{"formula": "amorphous SiO2 with 4.1 OH/nm²", "case": "MoO2Cl2 adsorbed on a full inhibitor layer of acetic acid (bound by AcOH + OH* → C2H3O2* + H2O; 3.4 per nm²), 1.45 nm² cell, gas at 10 Pa", "xc": "transition-state theory on rev-vdW-DF2//r2SCAN+rVV10", "remark": "not checked against measurements; one patch of a glass that a learned potential made; the slab has a lower form; with estimated vibrations", "lg θeq for molecular adsorption at 400 °C, with no reactions considered": -9.2}